{"formula": "the gas-phase reaction SiMe3(NC4H8) + H2O → SiMe3(OH) + pyrrolidine", "case": "NC4H8: pyrrolidino", "xc": "r²SCAN-D4//PBE0-D3(BJ)", "remark": "not checked against measurements", "molar enthalpy of reaction, Δ_rH_m, at 298 K [kJ mol⁻¹]": -41.7}
{"formula": "gas-phase reaction Al(Me-amd)(CH3)2 → Al(CH3)3 + CH3NCNCH3", "case": "Me-amd: N,N'-dimethylacetamidinate", "xc": "rev-vdW-DF2//PBE0-D3(BJ)", "remark": "not checked against measurements", "298 K enthalpy of reaction [kJ mol⁻¹]": 250.3}
{"formula": "gas-phase reaction AsH2(nPr) → AsH3 + propene", "xc": "CCSD(T)//PBE0-D3(BJ)", "remark": "not checked against measurements", "molar enthalpy of reaction, Δ_rH_m, at 298 K [kJ mol⁻¹]": 86.0}
{"formula": "gas-phase reaction Si(CH3)3(N(CH3)2) + Si(NH2)4 → Si(CH3)3(NHSi(NH2)3) + HN(CH3)2", "case": "second reactant: a molecular model of an amino group; surface modeled: silicon nitride", "xc": "PBE0-D3(BJ)//ωB97X-D3(BJ)", "remark": "not checked against measurements", "H(products) − H(reactants) at 298 K [kJ mol⁻¹]": -15.2}
{"formula": "gas-phase reaction YMe3 + H2O → YMe2(OH) + CH4", "xc": "ωB97M(2)//PBE0-D3(BJ)", "remark": "not checked against measurements", "molar enthalpy of reaction, Δ_rH_m, at 298 K [kJ mol⁻¹]": -205.6}
{"formula": "the gas-phase abstraction InCl3 + CH3 → InCl2 + CH3Cl", "xc": "CCSD(T)//ωB97X-D3(BJ)", "H(products) − H(reactants) at 298 K [kJ mol⁻¹]": 16.9}
{"formula": "gas-phase reaction Al(CH3CH(CH2)CH3)2(CH2CHCH2) → Al(CH3CH(CH2)CH3)(CH2CHCH2) + CH3CH(CH2)CH3", "xc": "PBE0-D3(BJ)", "remark": "not checked against measurements", "298 K enthalpy of reaction [kJ mol⁻¹]": 296.1, "entropy of reaction at 298 K and 1 bar [J/(mol K)]": 204}
{"formula": "the gas-phase reaction ZrCp2(OtBu)2 → ZrCp2(OH)(OtBu) + Me2C=CH2", "xc": "ωB97M(2)//PBE0-D3(BJ)", "remark": "not checked against measurements", "molar enthalpy of reaction, Δ_rH_m, at 298 K [kJ mol⁻¹]": 76.6}